Task: estimate the r2SCAN+rVV10 result for the reaction O-SiH(NMe2)2* + MeOH → O-SiH(NMe2)(OMe)* + HNMe2 (co-reactant's ligand exchange; following O-H* + SiH(NMe2)3 → O-SiH(NMe2)2* + HNMe2; the grafted Si is bonded to one O of the surface) on α-cristobalite SiO2(101) with 4.9 single silanols per nm² (1.63 nm² cell).
Answer: length of the new silicon–oxygen bond in the reaction product 1.67 Å and length of the new hydrogen–oxygen bond in the reaction product 0.97 Å